DFT results

CrB-type HfAl (Cmcm) | PET-OMAD-S (machine-learned potential) | bulk modulus 112 GPa
PbB₂ZrS₅O (P1) | PBEsol | bulk modulus 43 GPa
NaGaSe₂O₈ (C2/m) | MACE-MPA-0 (machine-learned potential) | bulk modulus 35 GPa
La₂PtPdP₂ (P6̄m2) | PET-OMat-S (machine-learned potential) | bulk modulus 107 GPa
CaCo3SnGe (P-6m2) | PBEsol | bulk modulus 125 GPa
SrMgS2O8 (P-3m1) | MACE-MPA-0 (machine-learned potential) | bulk modulus 52 GPa
CaAg4Sb2 (R-3m) | MACE-MPA-0 (machine-learned potential) | bulk modulus 49 GPa
Fe₆AlGaSi₄ (I4/mmm) | PBEsol | bulk modulus 240 GPa